Simulation summary

rev-vdW-DF2 run on Al(C₂H₅)I* → Al(C₂H₅)* + I* step on Al-terminated D0₂₃-ZrAl₃(110) (remark: this method missed its lab check; no saddle was found on the path) finished: energy of the proposed path's top above the adsorbed reactant = 0.00 eV
RPBE//rev-vdW-DF2 run on surface reaction Mo(N(CH₃)₂)4(ads) → Mo(N(CH₃)₂)3(ads) + N(CH₃)₂(ads) on Mo₅Si₃(110) with Si termination (remark: the barrier may be far too high, as the top wasn't joined to the reactant; no saddle, as the path falls straight to the products) finished: energy of the proposed path's top above the adsorbed reactant = 0.44 eV, energy of the proposed path's top relative to the gas-phase reactant = 0.45 eV
r2SCAN+rVV10//rev-vdW-DF2 run on reaction Ni(CH2CHCH2)(Cp)* → Ni(Cp)* + CH2CHCH2* on Ni-terminated δ-Ni2Si(100) (axes b < a < c) precovered with 1.9 CH2CHCH2 per nm², cell cross-section 1.05 nm^2 (remark: the same calculation in rev-vdW-DF2 missed its lab check on clean surfaces' barriers; the layer rearranges into a higher form than its reference, and a lower one may exist; an adsorbate's ring lies on the surface, and has nearly left its metal; no saddle was found on the path) finished: energy of the proposed path's top above the adsorbed reactant = 0.73 eV
rev-vdW-DF2 run on the reaction Mo(NH)Br4* → Mo(HBr)NBr3* on Mo/N-terminated β-Mo2N(001) (remark: this method missed its lab check; no saddle was found on the path) finished: energy of the proposed path's top above the adsorbed reactant = 1.68 eV
optB88-vdW//rev-vdW-DF2 run on the reaction SiHF2* → SiF2* + H* on Rh(100) (remark: the same calculation in rev-vdW-DF2 missed its lab check; no saddle was found on the path) finished: energy of the proposed path's top above the adsorbed reactant = 0.00 eV
r2SCAN+rVV10//rev-vdW-DF2 run on *RuO₄ → *RuO₃ + *O on Ru(101̄5) predosed with silicon to 5.9 atoms nm⁻², cell cross-section 1.35 nm^2 (remark: the same calculation in rev-vdW-DF2 missed its lab check on clean surfaces' barriers; the barrier may be far too high, as the top wasn't joined to the reactant; no saddle, as the path falls straight to the products) finished: energy of the proposed path's top above the adsorbed reactant = 0.15 eV, energy of the proposed path's top relative to the gas-phase reactant = -7.41 eV
RPBE//rev-vdW-DF2 run on reaction Hf(cyclo[CCHCHCHCH])(N(CH3)2)3* → Hf(N(CH3)2)3* + cyclo[CCHCHCHCH]* on Hf/N-terminated HfN(100) (remark: an adsorbate's ring lies on the surface, and has nearly left its metal; no saddle was found on the path) finished: energy of the proposed path's top above the adsorbed reactant = 0.82 eV
optB88-vdW//rev-vdW-DF2 run on *MoOF₄ → *MoF₄ + *O on Mo(110) predosed with aluminum to 14.3 atoms nm⁻², cell cross-section 1.12 nm^2 (remark: the same calculation in rev-vdW-DF2 missed its lab check on clean surfaces' barriers; an adsorbed state may be short-lived; it may split as it lands; the barrier may be far too high, as the path may not begin at the reactant's lowest pose; the barrier may be far too high, as the top wasn't joined to the reactant; no saddle, as the path falls straight to the products) finished: energy of the proposed path's top above the adsorbed reactant = 0.38 eV